First-principles data

Formula & Symmetry & Case & Theory & Remark & Result \\
\hline
Zr$_5$Sb$_3$Se & P6$_3$/mcm & crystal structure from r2SCAN & LAK + Boltzmann transport with a constant relaxation time & the same calculation in r2SCAN missed its lab check on Hall coefficients for a constant mean free path & low-field ordinary Hall constant at 295 K for a field applied along the a direction (positive if hole-like) -0.587 ×10⁻¹⁰ m³/C; low-field ordinary Hall coefficient R$_H$ at 295 K for B ∥ c 9.74 ×10⁻¹⁰ m³/C; ordinary Hall effect (OHE) coefficient averaged over orientations at 295 K (weak field, negative for electrons) 2.86 ×10⁻¹⁰ m³/C \\
FeSi-type PtAl & - & crystal structure from r2SCAN & LAK + Boltzmann transport with a constant relaxation time & the same calculation in r2SCAN missed its lab check on Hall coefficients for a constant mean free path & low-field ordinary Hall constant at 295 K (positive if hole-like) 4.88 ×10⁻¹⁰ m³/C \\